When the (110) surface of intermetallic TiCoNiZn (space group F-43m) (6.1-Å-thick slab) is calculated with HISS (remark: doubtful: it includes the strain energy of another functional's geometry), the surface energy is 2.2 J/m².